r2SCAN+rVV10 run on BiGaO₃ (#99) finished: theoretical density = 8.59 g cm⁻³, cohesive energy E_c = 4.56 eV atom⁻¹
r2SCAN meta-GGA run on HfMn2 (R-3m) finished: theoretical density = 10.25 g cm⁻³, E_compound − E_competing phases = 40 meV atom⁻¹, cohesive energy E_c = 4.45 eV atom⁻¹, electronic DOS g(E_F) = 0.64 per eV per atom
rev-vdW-DF2 run on CsZr₃Te₂ (#123) finished: theoretical density = 6.60 g cm⁻³, E_compound − E_competing phases = 13 meV atom⁻¹, electronic DOS g(E_F) = 0.54 per eV per atom
r2SCAN+rVV10 run on Cs₂PdAu₂ (#71) finished: theoretical density = 8.65 g cm⁻³, E_compound − E_competing phases = 58 meV atom⁻¹, cohesive energy E_c = 2.93 eV atom⁻¹, electronic DOS g(E_F) = 0.33 per eV per atom
r2SCAN meta-GGA run on Ta2FeOsAl2 (P21/m) finished: theoretical density = 12.34 g cm⁻³, E_compound − E_competing phases = 30 meV atom⁻¹, cohesive energy E_c = 6.39 eV atom⁻¹, electronic DOS g(E_F) = 0.54 per eV per atom
r2SCAN meta-GGA run on BaCaCo₂Si₂ (#51) finished: theoretical density = 4.25 g cm⁻³, E_compound − E_competing phases = 37 meV atom⁻¹, cohesive energy E_c = 4.25 eV atom⁻¹, electronic DOS g(E_F) = 0.57 per eV per atom
r2SCAN meta-GGA run on TiP-type zirconium monophosphide finished: theoretical density = 5.42 g cm⁻³, E_compound − E_competing phases = -266 meV atom⁻¹, cohesive energy E_c = 6.10 eV atom⁻¹, electronic DOS g(E_F) = 0.31 per eV per atom; vs lab value: density = 5.57 g/cm³ (β, X-ray)
r2SCAN meta-GGA run on PuMo6S8 (R-3) finished: theoretical density = 6.49 g cm⁻³, E_compound − E_competing phases = -56 meV atom⁻¹, cohesive energy E_c = 5.10 eV atom⁻¹, electronic DOS g(E_F) = 0.38 per eV per atom
r2SCAN meta-GGA run on Ti₆N₇ (#164) finished: theoretical density = 5.18 g cm⁻³, E_compound − E_competing phases = 130 meV atom⁻¹, cohesive energy E_c = 6.45 eV atom⁻¹, electronic DOS g(E_F) = 0.38 per eV per atom
r2SCAN+rVV10 run on arsenic triselenide (#12) finished: theoretical density = 5.31 g cm⁻³, E_compound − E_competing phases = 14 meV atom⁻¹, cohesive energy E_c = 2.97 eV atom⁻¹; vs lab value: As2Se3 (amorphous): density = 4.63 g/cm³; As2Se3 (phase not stated): cohesive energy = 2.93 eV per atom (heats of formation)
r2SCAN meta-GGA run on Sc₂HfIr (#63) finished: theoretical density = 9.14 g cm⁻³, E_compound − E_competing phases = 109 meV atom⁻¹, cohesive energy E_c = 5.97 eV atom⁻¹, electronic DOS g(E_F) = 0.79 per eV per atom
r2SCAN meta-GGA run on LaRuSi₃ (#107) finished: theoretical density = 5.95 g cm⁻³, E_compound − E_competing phases = 5 meV atom⁻¹, cohesive energy E_c = 5.57 eV atom⁻¹, electronic DOS g(E_F) = 0.37 per eV per atom
r2SCAN+rVV10 run on In₇As₅Te₃ (#9) finished: theoretical density = 5.64 g cm⁻³, E_compound − E_competing phases = 4 meV atom⁻¹, cohesive energy E_c = 3.13 eV atom⁻¹
r2SCAN meta-GGA run on Li₂AlHO₂ (#164) finished: theoretical density = 2.56 g cm⁻³, E_compound − E_competing phases = 7 meV atom⁻¹, cohesive energy E_c = 4.59 eV atom⁻¹
DFT (PBEsol) run on Sr₄Ag₃As₃I₂ (#160) finished: theoretical density = 5.52 g cm⁻³, E_compound − E_competing phases = 10 meV atom⁻¹
r2SCAN meta-GGA run on Li₂ZnSi (#194) finished: theoretical density = 2.86 g cm⁻³, E_compound − E_competing phases = -46 meV atom⁻¹, cohesive energy E_c = 2.64 eV atom⁻¹, electronic DOS g(E_F) = 0.09 per eV per atom
r2SCAN meta-GGA run on Al₉O(TeO₆)₄(OH) (#8) finished: theoretical density = 5.25 g cm⁻³, E_compound − E_competing phases = 38 meV atom⁻¹, cohesive energy E_c = 5.30 eV atom⁻¹
r2SCAN meta-GGA run on LiClF₄ (#82) finished: theoretical density = 2.27 g cm⁻³, E_compound − E_competing phases = 51 meV atom⁻¹, cohesive energy E_c = 2.49 eV atom⁻¹
r2SCAN+rVV10 run on Ca₆Ga₂As₂Se₅ (#166) finished: theoretical density = 4.15 g cm⁻³, E_compound − E_competing phases = 11 meV atom⁻¹, cohesive energy E_c = 4.40 eV atom⁻¹
r2SCAN meta-GGA run on BeNb₄S₄ (#140), non-spin-polarized finished: theoretical density = 3.61 g cm⁻³, cohesive energy E_c = 5.52 eV atom⁻¹, electronic DOS g(E_F) = 0.72 per eV per atom
r2SCAN meta-GGA run on SrYGa₂As₃ (#156) finished: theoretical density = 5.17 g cm⁻³, E_compound − E_competing phases = 66 meV atom⁻¹, cohesive energy E_c = 3.90 eV atom⁻¹
r2SCAN meta-GGA run on CeY₅TaN₈ (#71) finished: theoretical density = 6.47 g cm⁻³, cohesive energy E_c = 6.46 eV atom⁻¹
r2SCAN+rVV10 run on ZnPd3F8 (Cmmm) finished: theoretical density = 5.60 g cm⁻³, E_compound − E_competing phases = 27 meV atom⁻¹, cohesive energy E_c = 3.54 eV atom⁻¹
r2SCAN+rVV10 run on CaHgSn₂N₂ (#164) finished: theoretical density = 7.12 g cm⁻³, cohesive energy E_c = 3.62 eV atom⁻¹